SrAgOF (P4/nmm, no. 129) by SevenNet-0 (machine-learned potential) -> E_f -2.0 eV per atom